DFT results

tetragonal MgHgI4 (P-4m2, #115)
functional: PBE+D3
remark: doubtful
reciprocal of the direction-averaged inverse hole effective mass: 0.913 m0

cubic perovskite lanthanum aluminate, (111) plane strained biaxially by -2%
functional: PBEsol
remark: doubtful
reciprocal of the direction-averaged inverse hole effective mass: 0.844 m0

monoclinic Ti4N4SO (Cm, #8), sheared by +3.38% between the [001] and [010] axes
functional: PBEsol
remark: doubtful
reciprocal of the direction-averaged inverse hole effective mass: 3.266 m0

monoclinic Be2ZnCdO4 (Pm, #6), uniaxial strain ∥ [100]: -0.5%
functional: PBE
remark: doubtful
reciprocal of the direction-averaged inverse hole effective mass: 0.993 m0

Pb2OF5 (C2/m), on the lattice of Sn2OF5
functional: PBEsol
remark: doubtful
reciprocal of the direction-averaged inverse hole effective mass: 1.931 m0

trigonal ScAlN2 (P3m1, #156), P = 15 GPa
functional: PBE
reciprocal of the direction-averaged inverse hole effective mass: 0.410 m0

Cs2TaNbO6 (Pmm2)
functional: WC
remark: doubtful
reciprocal of the direction-averaged inverse hole effective mass: 1.579 m0

SrPbTi2O6 (P4/mmm), -3% biaxial strain in the (001) plane
functional: r2SCAN+rVV10
reciprocal of the direction-averaged inverse hole effective mass: 0.712 m0
E_strained − E_unstrained: 30.05 meV atom⁻¹
half-trace of the in-plane stress tensor (compression negative): -13.94 GPa

rhombohedral Sn3PtS7Se (R3m, #160), +1% strain along the [0001] axis, no transverse cell relaxation
functional: PBE
reciprocal of the direction-averaged inverse hole effective mass: 0.893 m0

delafossite ScCuO2 (R-3m, #166), P = 1.5 GPa
functional: AM05
remark: doubtful
reciprocal of the direction-averaged inverse hole effective mass: 0.903 m0

A-type lanthanum oxide, (0001) plane strained biaxially by +1.5%
functional: PBEsol
reciprocal of the direction-averaged inverse hole effective mass: 1.706 m0
E_strained − E_unstrained: 4.866 meV atom⁻¹
half-trace of the in-plane stress tensor (compression negative): 3.303 GPa

monoclinic W2Mo2SSe7 (Cm, #8), (100) plane strained biaxially by +1.5%, remaining dimensions unchanged
functional: PBE+D3(BJ)
reciprocal of the direction-averaged inverse hole effective mass: 0.810 m0
E_strained − E_unstrained: 6.334 meV atom⁻¹
half-trace of the in-plane stress tensor (compression negative): 3.368 GPa